First-principles data

Crystal	Space group	Method	Result
TaVSe3	C2/m	r2SCAN+rVV10	electron effective mass parallel to the layers 1.8 m0; electron density-of-states effective mass 1.2 m0; effective density of states in the conduction band at 300 K 3.5e+19 cm⁻³; splitting between the lowest CB and the next like-spin CB 0.50 eV; mh* 2.5 m0; in-plane hole effective mass 1.8 m0
monoclinic CrCl3	-	r2SCAN+U+rVV10	electron effective mass parallel to the layers 6.6 m0; electron density-of-states effective mass 4.6 m0; effective density of states in the conduction band at 300 K 2.5e+20 cm⁻³; splitting between the lowest CB and the next like-spin CB 0.01 eV; energy distance to the bottom of the conduction band of opposite spin 0.88 eV; mh* 3.8 m0
CsCrH2F6	C2/c, No. 15	r2SCAN+U+rVV10	electron effective mass parallel to the layers 16 m0; electron density-of-states effective mass 11 m0; effective density of states in the conduction band at 300 K 9.6e+20 cm⁻³; splitting between the lowest CB and the next like-spin CB 0.00 eV; energy distance to the bottom of the conduction band of opposite spin 1.14 eV; mh* 14 m0
potassium mercury fluoride (KHg2F8)	C2/m, No. 12	r2SCAN+rVV10	electron effective mass parallel to the layers 18 m0; electron density-of-states effective mass 11 m0; effective density of states in the conduction band at 300 K 9.3e+20 cm⁻³; splitting between the lowest CB and the next like-spin CB 0.30 eV; mh* 13 m0; in-plane hole effective mass 10 m0